Computed values

formula & system & theory & remark & result \\
\hline
GaP & point defect P_Ga, M_tot = 0 μ_B at q = +2, M_tot = 1 μ_B at q = +1 & r2SCAN meta-GGA & such barriers missed their lab check, and real ones can be far lower & ΔE_b for hole capture, q = +1 (classical, from potential energy curves along the configuration coordinate) 0.06 eV; Marcus activation energy for hole capture by the defect in charge state +1 0.12 eV \\
rhombohedral Sb2Te3 & point defect Pd_Sb & DD-RSH-CAM & a further charge may be stable; this method missed its lab check & most positive stable charge state 0.00 e \\
interstitial C at the metastable form of the coincidence interface of NiAl(110) with N-terminated wurtzite AlN(000-1) & solute coverage 1 atom per 0.93 nm², 8:11 coincidence cell, 12.4° rotation, AlN strained 3.7% and -2.7% & r2SCAN meta-GGA & this method missed its lab check; an idealized interface, with no sites tried inside the AlN; the clean interface may be only metastable; the fracture surfaces are metastable; the conductor would break within itself first & change in ideal work of separation per segregant atom, Rice-Wang thermodynamic model, segregant on the NiAl fracture surface (negative if embrittling) -0.42 eV; solute effect on work of separation, ΔW_sep per unit area, solute on the NiAl cleavage surface -0.07 J m⁻² \\
bare (111)-oriented nickel surface & ordered monolayer of the alkyne C8H6 (R-C≡CH → RCC* + ½ H2, R = phenyl), packing density 4.81 molecules/nm², 2 per supercell & optB88-vdW on rev-vdW-DF2 geometries & this kind of calculation missed its lab check; such changes were mostly too negative; noisy by about 0.05 eV & work function change upon coating -1.41 eV \\
amorphous In-Ga-Zn oxide (In:Ga:Zn = 5:1:6) & O atom (bonded to 1 In and 3 Zn; 3.56 Å from the defect) at interstitial H (charge -1; as a hydroxyl; nearest metals Zn at 2.3 Å, Zn at 2.4 Å, Zn at 2.5 Å, In at 2.9 Å and Zn at 2.9 Å) & HSE06 on r²SCAN geometries & such values missed their lab check; a learned potential made the glass; it may ionize in a larger cell; metals trap two of the electrons, and in HSE06 such forms are almost never as stable as charge +1; includes a lasting rearrangement of the glass & NQCC C_Q for ¹⁷O -1.73 MHz \\
an O vacancy with added F near the interface of monoclinic HfO2(001) on amorphous SiO2 & 0.5 Å into the monoclinic HfO2 from interface 2 & HSE06 hybrid DFT & one site in one model; includes a wider rearrangement of the stack; not checked against measurements & dissociation energy for release of a free F atom, defect charge q = +1 in both initial and final states 6.31 eV; dissociation energy for release of a free F atom, defect charge q = -1 in both initial and final states 6.95 eV; dissociation energy for release of a free F atom, defect charge q = -2 in both initial and final states 7.34 eV; binding energy (positive if bound) relative to a free F atom (Fermi level at the VBM of monoclinic HfO2) 3.11 eV; binding energy (positive if bound) relative to a free F atom (Fermi level at mid-gap of monoclinic HfO2) 5.95 eV; binding energy (positive if bound) relative to a free F atom (Fermi level at the CBM of monoclinic HfO2) 7.28 eV \\
monoclinic ZrO2(001) fluorinated with 7.5 bridging F/nm² & recoil ejection of ZrF2 from the surface, ZrF2 (bridging ligands included) given a 13.88 eV kick normal to and out of the surface, 4 Zr-O and 2 F-Zr bonds to the surface, Zr lying 1.14 Å below the top atom, 1.07 nm² lateral cell, 0 K, one MD run, desorbing fragment = kicked atoms with retained ligands, minus any fragments that broke loose & r²SCAN molecular dynamics & - & peak binding force on the escaping fragment 6.30 eV/Å; rise of the departing fragment at the greatest force 0.58 Å \\
gaseous AlMe3(NMe3) & name: trimethyl(trimethylamine)aluminium & CCSD(T)//ωB97X-D3(BJ) & not checked against measurements & vertical ionisation energy (VIE) 8.97 eV; ionization energy (adiabatic) 7.89 eV \\